Computed values

r2SCAN run on ScZn2 (P63/mmc) finished: interband imaginary permittivity ε″ at 0.5 eV = 91, interband imaginary permittivity ε″ at 0.75 eV = 51, interband imaginary permittivity ε″ at 1 eV = 35, interband imaginary permittivity ε″ at 1.25 eV = 38, interband imaginary permittivity ε″ at 1.5 eV = 23, interband imaginary permittivity ε″ at 2 eV = 14
r2SCAN run on Ru2InSn (P4/mmm) finished: interband imaginary permittivity ε″ at 0.5 eV = 15, interband imaginary permittivity ε″ at 0.75 eV = 5.5, interband imaginary permittivity ε″ at 1 eV = 3.8, interband imaginary permittivity ε″ at 1.25 eV = 4.9, interband imaginary permittivity ε″ at 1.5 eV = 8.0, interband imaginary permittivity ε″ at 2 eV = 20
r2SCAN run on Zr7N8 (P-1) finished: interband imaginary permittivity ε″ at 0.5 eV = 24, interband imaginary permittivity ε″ at 0.75 eV = 18, interband imaginary permittivity ε″ at 1 eV = 30, interband imaginary permittivity ε″ at 1.25 eV = 21, interband imaginary permittivity ε″ at 1.5 eV = 9.5, interband imaginary permittivity ε″ at 2 eV = 3.4
r2SCAN run on Pd2Cu2Au5 (P-1) finished: interband imaginary permittivity ε″ at 3 eV = 9.3, interband imaginary permittivity ε″ at 5 eV = 5.0
r2SCAN run on Sc2Fe3Co (P63/mmc) finished: interband imaginary permittivity ε″ at 3 eV = 15, interband imaginary permittivity ε″ at 5 eV = 8.0
r2SCAN run on YRhB4 (Pbam) finished: interband imaginary permittivity ε″ at 0.5 eV = 29, interband imaginary permittivity ε″ at 0.75 eV = 23, interband imaginary permittivity ε″ at 1 eV = 18, interband imaginary permittivity ε″ at 1.25 eV = 18, interband imaginary permittivity ε″ at 1.5 eV = 15, interband imaginary permittivity ε″ at 2 eV = 15
r2SCAN run on Zr3Nb2Ge3 (P63/mcm) finished: interband imaginary permittivity ε″ at 0.5 eV = 49, interband imaginary permittivity ε″ at 0.75 eV = 33, interband imaginary permittivity ε″ at 1 eV = 23, interband imaginary permittivity ε″ at 1.25 eV = 27, interband imaginary permittivity ε″ at 1.5 eV = 28, interband imaginary permittivity ε″ at 2 eV = 23
r2SCAN run on CaMg8 (I4/mmm) finished: interband imaginary permittivity ε″ at 0.5 eV = 152, interband imaginary permittivity ε″ at 0.75 eV = 100, interband imaginary permittivity ε″ at 1 eV = 48, interband imaginary permittivity ε″ at 1.25 eV = 30, interband imaginary permittivity ε″ at 1.5 eV = 18, interband imaginary permittivity ε″ at 2 eV = 9.1
r2SCAN run on Mg2Pd3Au (Cmmm) finished: interband imaginary permittivity ε″ at 0.5 eV = 20, interband imaginary permittivity ε″ at 0.75 eV = 21, interband imaginary permittivity ε″ at 1 eV = 19, interband imaginary permittivity ε″ at 1.25 eV = 27, interband imaginary permittivity ε″ at 1.5 eV = 22, interband imaginary permittivity ε″ at 2 eV = 14
r2SCAN run on ordered CaGa1.5Al0.5 (Fmmm) finished: interband imaginary permittivity ε″ at 3 eV = 16, interband imaginary permittivity ε″ at 5 eV = 5.7
r2SCAN run on Sc3RhIn2GaGe2 (Amm2) finished: interband imaginary permittivity ε″ at 0.5 eV = 17, interband imaginary permittivity ε″ at 0.75 eV = 10, interband imaginary permittivity ε″ at 1 eV = 18, interband imaginary permittivity ε″ at 1.25 eV = 20, interband imaginary permittivity ε″ at 1.5 eV = 22, interband imaginary permittivity ε″ at 2 eV = 19
r2SCAN run on Sc6Ni13Ga4 (Im-3m) finished: interband imaginary permittivity ε″ at 3 eV = 13, interband imaginary permittivity ε″ at 5 eV = 6.8
r2SCAN run on Nb14RhGa (Cmmm) finished: interband imaginary permittivity ε″ at 3 eV = 18, interband imaginary permittivity ε″ at 5 eV = 16
r2SCAN run on fluorite-type PtGa2 (Fm-3m) finished: interband imaginary permittivity ε″ at 3 eV = 6.3, interband imaginary permittivity ε″ at 5 eV = 3.7
r2SCAN run on Ca7Mg (Fm-3m) finished: interband imaginary permittivity ε″ at 0.5 eV = 42, interband imaginary permittivity ε″ at 0.75 eV = 19, interband imaginary permittivity ε″ at 1 eV = 19, interband imaginary permittivity ε″ at 1.25 eV = 14, interband imaginary permittivity ε″ at 1.5 eV = 10, interband imaginary permittivity ε″ at 2 eV = 4.0
r2SCAN run on Ba2AgZn4Si3 (P-4m2) finished: interband imaginary permittivity ε″ at 0.5 eV = 37, interband imaginary permittivity ε″ at 0.75 eV = 21, interband imaginary permittivity ε″ at 1 eV = 20, interband imaginary permittivity ε″ at 1.25 eV = 21, interband imaginary permittivity ε″ at 1.5 eV = 19, interband imaginary permittivity ε″ at 2 eV = 23
r2SCAN run on LaPtZnGe2 (P4/nmm) finished: interband imaginary permittivity ε″ at 0.5 eV = 52, interband imaginary permittivity ε″ at 0.75 eV = 33, interband imaginary permittivity ε″ at 1 eV = 18, interband imaginary permittivity ε″ at 1.25 eV = 19, interband imaginary permittivity ε″ at 1.5 eV = 20, interband imaginary permittivity ε″ at 2 eV = 19
r2SCAN run on Ag5HgSbO6 (P-31c) finished: interband imaginary permittivity ε″ at 3 eV = 3.7, interband imaginary permittivity ε″ at 5 eV = 4.3
r2SCAN+rVV10 run on Ir2Te2BrCl (Pmm2) finished: interband imaginary permittivity ε″ at 3 eV = 6.3, interband imaginary permittivity ε″ at 5 eV = 6.9
r2SCAN run on Gd3AlC (Pm-3m) finished: interband imaginary permittivity ε″ at 3 eV = 12, interband imaginary permittivity ε″ at 5 eV = 6.9
r2SCAN run on Ti3TaN (C2/m) finished: interband imaginary permittivity ε″ at 3 eV = 15, interband imaginary permittivity ε″ at 5 eV = 9.9
r2SCAN run on Mg2Co3Ga (P63/mmc) finished: interband imaginary permittivity ε″ at 3 eV = 11, interband imaginary permittivity ε″ at 5 eV = 7.1
r2SCAN run on VRhGa2 (Fm-3m) finished: interband imaginary permittivity ε″ at 0.5 eV = 22, interband imaginary permittivity ε″ at 0.75 eV = 15, interband imaginary permittivity ε″ at 1 eV = 8.0, interband imaginary permittivity ε″ at 1.25 eV = 7.5, interband imaginary permittivity ε″ at 1.5 eV = 8.8, interband imaginary permittivity ε″ at 2 eV = 13
r2SCAN run on Rh3PtSi2 (Pmc21) finished: interband imaginary permittivity ε″ at 3 eV = 13, interband imaginary permittivity ε″ at 5 eV = 8.2